Calculated properties

r²SCAN+rVV10 predicts that a polar o-phase (Pca21) HfO<sub>2</sub> (010) film with 4 layers of metal ions and vacuum on both sides (c as the polar axis, lateral cell dimensions optimized, areas of the unrelaxed slab, no adsorbates) (remark: the same calculation in HSE06 missed its lab check; the k-mesh can miss a band edge) has an ionization energy (IE) from the bulk VBM to the mean vacuum level of the two faces of 7.99 eV.
one-shot HSE06 on r²SCAN+rVV10 orbitals and geometries predicts that a polar o-phase (Pca21) Hf<sub>0.5</sub>Zr<sub>0.5</sub>O<sub>2</sub> (001) film with 6 layers of metal ions and vacuum on both sides (polar axis c, Hf and Zr in alternate planes, with 2 × (O added as a peroxide) on each face per 26 Å² cell, faces named by its polarization as cut) (remark: not checked against measurements; the film left that phase as it relaxed, and what it became depends on the search; the k-mesh can miss a band edge) has an ionization potential (IP) on the positive-polarization side of 7.45 eV, an IP (P⁻ surface) of 8.51 eV, an electron affinity of the positive polar surface of 2.70 eV, an electron affinity E<sub>vac</sub> − E<sub>C</sub> on the side with negative bound polarization charge of 3.77 eV and a calculated VBM–CBM gap (counting any surface states) of 4.75 eV.
one-shot HSE06 on r²SCAN+rVV10 orbitals and geometries predicts that an unsupported 6-cation-layer HfO<sub>2</sub> (-111) slab cleaved from the monoclinic P21/c phase (bare, doped with 1 La for Hf and 1 F for O per 44 Å² cell, dopants in the outermost cation layer) (remark: not checked against measurements; the k-mesh can miss a band edge) has an ionization energy of the surface near the dopants of 6.61 eV, an ionization energy (IE) on the side opposite the dopants of 7.60 eV, an EA (surface nearest the dopants) of 1.22 eV, a χ (surface far from the dopants) of 2.22 eV and a calculated VBM–CBM gap (counting any surface states) of 5.38 eV.
one-shot HSE06 on r²SCAN+rVV10 orbitals and geometries gives an unsupported 8-cation-layer ZrO<sub>2</sub> (-111) slab cleaved from the monoclinic P21/c phase (adsorbate-free) (remark: this method missed its lab check; the k-mesh can miss a band edge) an ionization energy (IE) from the bulk VBM to the mean vacuum level of the two faces of 7.90 eV.
r²SCAN+rVV10 predicts that a free-standing (112)-oriented anatase TiO<sub>2</sub> film (I41/amd, 6 cation layers thick) (NH substituted for O on both faces, 1 per face per 29 Å² cell) (remark: not checked against measurements; sensitive to the arrangement of H; the k-mesh can miss a band edge) has a mean IE of the two faces of 6.59 eV, a χ (mean of both faces) of 4.47 eV and a calculated VBM–CBM gap (counting any surface states) of 2.12 eV.